YPt3P in Pm, Se substituting for P, 1 in 6
functional: r2SCAN+rVV10+SOC
remark: doubtful: it includes the strain energy of another functional's geometry
substitution energy: 1.92 eV

Bi2Te3-type diindium tritelluride in R-3m, Sb-on-In substitution, substitution level 1/14
functional: DFT (LDA)
remark: doubtful: it includes the strain energy of another functional's geometry
substitution energy: 0.73 eV

Zr2S3 in R-3, Sc substituting for Zr (site 2 of 3), 1 in 16
functional: OFR2
remark: doubtful: it includes the strain energy of another functional's geometry
substitution energy: -0.72 eV

orthorhombic ordered In0.5Ga0.5As in Amm2, Sn-on-As substitution (next to 1 As and 5 In), substitution level 1/24
functional: DFT-HSE06
substitution energy: 0.44 eV

tetragonal Sc6Al2CN in I4/mmm, Ge-on-Al substitution, substitution level 1/6
functional: DFT (LDA)
remark: doubtful: it includes the strain energy of another functional's geometry
substitution energy: -0.87 eV

stannite Cu2ZnGeTe4, Si-on-Te substitution, substitution level 1/16
functional: BEEF-vdW
remark: doubtful: it includes the strain energy of another functional's geometry
substitution energy: 1.67 eV

LaCo4B in P6/mmm, Ba substituting for La (20-fold site), 1 in 6
functional: DFT-r2SCAN
substitution energy: 1.52 eV

orthorhombic tantala (Ta2O5) in Cmmm, Y-on-Ta substitution, substitution level 1/8
functional: DFT-r2SCAN
remark: doubtful
substitution energy: 3.59 eV

monoclinic ordered In0.5Ga0.5N in Pm, Sc-on-In substitution (site 2 of 3), substitution level 1/6
functional: DFT (LDA)
remark: doubtful: it includes the strain energy of another functional's geometry
substitution energy: -3.49 eV

orthorhombic Al2SiO5 in Pnnm, Te-on-Si substitution, substitution level 1/4
functional: DFT-HSE06
substitution energy: 8.40 eV

hexagonal tantalum diboride, P-on-B substitution, substitution level 1/16
functional: DFT-HSE06
substitution energy: 4.19 eV

CaIr2Sn2 in Cmme, Sr substituting for Ca, 1 in 6
functional: MACE-MPA-0 (machine-learned potential)
substitution energy: -0.08 eV

La2Pt4CuSi3 in C222, Zn substituting for Pt (site 1 of 3), 1 in 12
functional: SevenNet-l3i5 (machine-learned potential)
remark: doubtful
substitution energy: 1.21 eV

trigonal Sn2Sb2Se5 in P-3m1, As-on-Sb substitution, substitution level 1/8
functional: rev-vdW-DF2
remark: doubtful: it includes the strain energy of another functional's geometry
substitution energy: 0.51 eV

monoclinic PbSnSSe in P2/m, Ga-on-Pb substitution (next to 4 S and 2 Se), substitution level 1/8
functional: DFT-PBEsol
remark: doubtful
substitution energy: 0.66 eV

rhombohedral bismuth(III) selenide, Ta-on-Bi substitution, substitution level 1/14
functional: MACE-MPA-0 (machine-learned potential)
remark: doubtful: it includes the strain energy of another functional's geometry
substitution energy: -0.18 eV

C11b Cr2Al, Be-on-Al substitution, substitution level 1/9
functional: BLYP
remark: doubtful: it includes the strain energy of another functional's geometry
substitution energy: 0.78 eV

β′-Mg9Si5, Zn-on-Mg substitution (4-fold site), substitution level 1/18
functional: r2SCAN+rVV10
substitution energy: 0.33 eV

zinc-blende CdS in F-43m, Si substituting for Cd, 1 in 16
functional: r2SCAN+rVV10
substitution energy: 2.79 eV

K2HfH6 in P-62m, Rb substituting for K, 1 in 12
functional: DFT-r2SCAN
substitution energy: 0.20 eV

hexagonal YRu6As4 in P-6m2, Ge-on-As substitution (9-fold site), substitution level 1/12
functional: PET-MAD-S 1.6 (machine-learned potential)
substitution energy: 0.27 eV

beta-magnesium molybdate in C2/m, Sb-on-Mo substitution (site 2 of 2), substitution level 1/4
functional: SOGGA11
substitution energy: 6.78 eV

Sc4PtCu2Ga in R-3m, W substituting for Sc (14-fold site), 1 in 16
functional: MS-B86bl
remark: doubtful: it includes the strain energy of another functional's geometry
substitution energy: 2.79 eV

monoclinic Ga7P2Sb5 in Cm, Sn-on-Ga substitution (site 1 of 7), substitution level 1/21
functional: SOGGA11
substitution energy: 0.77 eV